{"compound": "H-terminated Si(110) (one H per surface Si atom)", "system": "etch step (*Si)(*SiH)2SiCl + H2O(g) → (*Si)(*SiH)SiCl(OH) + *SiH2 (H2O breaking the Si-Si chain bond), 1.25 nm² cell", "method": "HSE06-D3(BJ)//r2SCAN+rVV10", "remark": "r2SCAN+rVV10 missed its lab check on barriers", "Ea (from the adsorbed state) [eV]": 2.61, "ΔE‡ measured from the separated reactants [eV]": 2.44, "backward activation energy Ea,b [eV]": 1.80}
{"compound": "hydroxylated monoclinic ZrO2(-111), with 4.5 bridging OH per nm², carrying the product of O-H* + Ru(EtCp)2 → O-Ru(EtCp)* + EtCpH", "system": "reaction Ru(EtCp)* + H2 → RuH* + EtCpH, 1.33 nm² cell", "method": "ωB97M-V//r2SCAN+rVV10", "remark": "not checked against measurements; the precursor's own reaction is doubtful", "reaction energy to the adsorbed products, relative to the separated reactants [eV]": 0.06, "reaction energy from the separated reactants to the separated products [eV]": 2.79, "byproduct desorption energy, E_des [eV]": 2.73}
{"compound": "bare TiN(100)", "system": "reaction MoO2Cl2 → MoO2Cl2* (between the inhibitors) at a full inhibitor layer of benzotriazole (bound by benzotriazole → C6H4N3* + ½ H2; 5.0 per nm²), less one molecule per cell,, 1.78 nm² cell", "method": "optB88-vdW//r2SCAN+rVV10", "remark": "not checked against measurements; its electronic state is in doubt; the top may be a constrained point on the way into the layer", "activation barrier relative to the adsorbed state [eV]": 1.09}
{"compound": "melt-quenched amorphous InGaZnO₄ (quench rate 3 K/ps)", "system": "Ga atom (bonded to 5 O; 2.31 Å from the defect) at an O vacancy holding two H (charge 0; as two H on metals; the missing O was bonded to 3 In and 1 Zn; nearest metals Zn at 1.9 Å, In at 2.2 Å, In at 2.2 Å, In at 2.3 Å and Ga at 3.1 Å)", "method": "DFT (r2SCAN)", "remark": "not checked against measurements; a learned potential made the glass; with the core hole its sign may differ", "ΔEB(Ga 1s, initial state) with respect to the pristine-film Ga average [eV]": 0.07, "Ga 1s BE shift (initial state only, same atom, defective minus pristine) [eV]": 0.06}
{"compound": "amorphous MoO3 with 4.1 OH per nm² (a model of molybdenum's native oxide)", "system": "reaction Hf(NMe2)4 → Hf(NMe2)3* + NMe2* (Hf(NMe2)4 = tetrakis(dimethylamido)hafnium) at a full inhibitor layer of butanethiol (bound by BuSH + OH* → C4H9S* + H2O; 4.1 per nm²), 1.46 nm² cell", "method": "HSE06-D3(BJ)//r2SCAN+rVV10", "remark": "not checked against measurements; a structure isn't fully relaxed; a surface atom is drawn up, over an unknown barrier; in the adsorbed product the ligand only bridges to the surface; includes a rearrangement of the surface; its electronic state is in doubt; one patch of a glass that a learned potential made", "reaction energy to the adsorbed products, relative to the separated reactants [eV]": -0.07}
{"compound": "free pair of neutral potassium and iridium atoms", "system": "lowest electronic state found, the interaction energy over the bare nuclei's repulsion", "method": "scalar-relativistic r2SCAN", "remark": "not checked against measurements; lacks spin-orbit coupling, which matters here", "screening function at r = 1.6 Å": 0.000530, "screening function at r = 1.8 Å": 0.000170, "screening function at r = 2 Å": -1.1e-05, "screening function at r = 2.2 Å": -0.000121}
{"compound": "XeF₂(ads) on freestanding ML-WSe₂", "system": "coverage 0.66 per nm², intact", "method": "ωB97M-V//r2SCAN+rVV10", "remark": "not checked against measurements", "ΔE_ads (negative means binding) [eV]": -0.30}
{"compound": "gaseous Ru(PF3)4⁻", "system": "doublet, anion of: tetrakis(trifluorophosphine)ruthenium", "method": "ωB97X-D3(BJ)", "zero-point vibrational energy (ZPVE) [eV]": 1.135}
{"compound": "one Cu atom on free-standing monolayer h-BN with a single B vacancy, at 2% biaxial tension", "system": "where it lands", "method": "r2SCAN+rVV10", "remark": "this method missed its lab check", "normal distance to the central plane of the 2D layer [Å]": 0.80}
{"compound": "ScAl₃", "space_group": "Pm3̄m", "system": "freestanding NW (wire axis ∥ [100], D = 0.65 nm), 8 atoms per repeat, as Al6Sc2, in a competing spin state with moments of up to 0.09 μB that sum to 0.16 μB", "method": "DFT (r2SCAN)", "total energy relative to the non-spin-polarised solution (per cell of 8 atoms) [eV]": -0.004}
{"compound": "amorphous In-Ga-Zn oxide (In:Ga:Zn = 4:2:3)", "system": "O atom (bonded to 2 In and 1 Ga at 1.84 to 2.20 Å), defect-free, quenched sample 1", "method": "LAK on r2SCAN geometries", "remark": "such values missed their lab check; a learned potential made the glass", "C_Q(¹⁷O) [MHz]": 5.08}
{"compound": "the reaction CH2CNCH2* → CH2NCCH* + H* on Ni/Si-terminated NiSi(111)", "method": "harmonic transition-state theory on r2SCAN+rVV10//rev-vdW-DF2", "remark": "the same calculation in rev-vdW-DF2 missed its lab check on barriers; the surface itself rearranges", "log10 of the rate constant of the forward reaction in s⁻¹ at 200 °C": 4.7, "log10 of the rate constant of the forward reaction in s⁻¹ at 300 °C": 6.2, "log10 of the rate constant of the forward reaction in s⁻¹ at 400 °C": 7.2}
{"compound": "the reaction Al(CH3CH(CH2)CH3)(CH2CHCH2)* → Al(CH3CH(CH2)CH3)* + CH2CHCH2* on Al/Co-terminated CoAl(110)", "method": "rev-vdW-DF2", "remark": "this method missed its lab check", "intrinsic activation energy of the surface step, from the adsorbed reactant [eV]": 0.18}
{"compound": "gaseous Ru(NHSi(NH2)3)(C2H5)(CO)2", "method": "ωB97X-V", "total dipole moment [D]": 4.59}
{"compound": "cyclo[C(C(C)(CH₂))CHCHCCHCH] adsorbate on the (101̄1) surface of ruthenium", "method": "RPBE//rev-vdW-DF2", "remark": "the same calculation in rev-vdW-DF2 missed its lab check", "energy of formation from CH₄(g) and H₂(g) [eV]": 10.89}
{"compound": "a-In–Ga–Zn–O with cation ratio In:Ga:Zn = 1:2:1", "system": "O atom (bonded to 1 In, 1 Ga and 1 Zn; 1.55 Å from the defect) at interstitial H (charge -1; as a hydroxyl; nearest metals Ga at 2.3 Å, In at 2.4 Å, Ga at 2.6 Å, Zn at 2.6 Å and In at 2.6 Å)", "method": "DFT (r2SCAN)", "remark": "not checked against measurements; a learned potential made the glass; metals trap two of the electrons, and in HSE06 such forms are almost never as stable as charge +1; includes a lasting rearrangement of the glass; without the cell's charged background, about 0.2 eV higher per unit of positive charge; with the core hole its sign may differ", "ΔEB(O 1s, initial state) with respect to the pristine-film O average [eV]": -0.08, "O 1s BE shift (initial state only, same atom, defective minus pristine) [eV]": 0.20}
{"compound": "free pair of neutral niobium and lutetium atoms", "system": "lowest electronic state found, positive if the Lu end is positive", "method": "scalar-relativistic r2SCAN", "net electric dipole at a pair distance of 1.4 Å [D]": -0.02, "net electric dipole at a pair distance of 1.5 Å [D]": 0.30, "net electric dipole at a pair distance of 1.6 Å [D]": 0.61, "net electric dipole at a pair distance of 1.8 Å [D]": 1.02, "net electric dipole at a pair distance of 2 Å [D]": -0.19, "net electric dipole at a pair distance of 2.2 Å [D]": -0.10}
{"compound": "one HCl molecule on freestanding N-doped porous graphene (pore of one missing six-atom ring, 6 substitutional N atoms at the rim)", "method": "r2SCAN+rVV10", "remark": "r2SCAN+rVV10 missed its lab check on the few such cases measured", "ΔETS for permeation (vs. free gas) [eV]": 0.64, "energy of physisorption (negative if energetically favourable) [eV]": -0.510, "penetration barrier relative to the physisorption minimum [eV]": 1.15}
{"compound": "aqueous oxidation of the Si-Si bond of SiH-Si at a corner of a ten-atom cage cut from silicon and capped with H, as on a (111) face (a cluster model of silicon) by peracetic acid", "system": "3 further explicit waters, etchant at 1 mol/L, one-step oxidation", "method": "PBE0-D3(BJ)/SMD//B3LYP-D4", "remark": "this method missed its lab check", "Gibbs free energy of association of the separated reactants into the reactant complex at 25 °C [kJ mol⁻¹]": 19.7, "Gibbs energy of the transition state relative to the separated reactants (2 Si-O bonds form, Si-Si breaks, O-O breaks and H transfer, 25 °C) [kJ/mol]": 106.0, "Gibbs energy ΔG of the post-reactive complex relative to the reactants at infinite separation (25 °C) [kJ mol⁻¹]": -418.3}
{"compound": "dried a-SiO₂ with strained, exposed Si atoms and 1.4 free OH groups per nm²", "system": "surface Si atom (bonded to 4 O, and to N of the adsorbate; 1.4 Å below the adsorbate-free surface's top heavy atom) beside intact adsorbed trimethyl(pyrrolidino)silane, coverage 0.69 per nm²", "method": "r2SCAN ΔSCF on r2SCAN+rVV10 geometries", "remark": "its lab check passed, but had no case like this; one small patch, and a learned potential made the glass; the surface is metastable, as it has a lower form", "silicon 2p3/2 ionisation energy referred to the adsorbate-free surface's vacuum level after calibration against a single measured line [eV]": 109.08, "Si 2p3/2 BE shift from the substrate signal [eV]": 0.26, "Si 2p3/2 BE shift from the substrate line (initial-state part only) [eV]": 0.71, "Si 2p3/2 final-state shift vs. the substrate line [eV]": -0.45}
{"compound": "polar orthorhombic (Pca21) ZrO₂ with Sc on 6.25% of the cation sites and compensating vacancies on 1.56% of the O sites", "system": "(111) film at -2% biaxial strain, one quasi-random Zr30Sc2O63 cell, single domain, axis 1 the long one and 3 along the polarization as counted from fluorite", "method": "r2SCAN+rVV10", "clamped-ion contribution to the piezoelectric constant e33 [C/m²]": 0.63, "piezoelectric tensor component e33, internal-displacement contribution [C/m²]": -2.52, "clamped-ion elastic stiffness constant c33 [GPa]": 440}
{"compound": "unsupported w-ZnO(101̄0) film (P6_3mc, 6 cation layers)", "system": "2×1 cell, with 1 × (O replaced by 2 F) on each face per 34 Å² cell", "method": "r2SCAN+rVV10", "remark": "not checked against measurements", "mean bond distance from surface O to its 4 nearest-neighbor cations [Å]": 1.98, "average Bader charge of 4-fold coordinated surface O [e]": -1.25}
{"compound": "Al,F-codoped monoclinic HfO₂ (P21/c) with Al on 6.25% of cation sites and F on 3.12% of anion sites", "system": "stress-free, one quasi-random Hf30Al2O62F2 cell", "method": "r2SCAN+rVV10", "remark": "not checked against measurements", "tr(ε∞)/3": 4.44}
{"compound": "Si(110) surface with its remaining dangling bonds terminated by H", "system": "reaction Si2H6(g) → SiH3* + SiH3* (dissociative adsorption) at two bonded surface atoms (bare Ge and bare Ge), 1.25 nm² cell", "method": "r2SCAN+rVV10", "distance between Si and Ge at the transition state, the shorter of two bonds the reaction forms [Å]": 2.57, "distance between Si and Ge at the transition state, the longer of two bonds the reaction forms [Å]": 2.61, "d(Si–Si) at the TS (bond cleaved) [Å]": 2.54, "lower bound on the imaginary frequency of the transition state [cm^-1]": 181}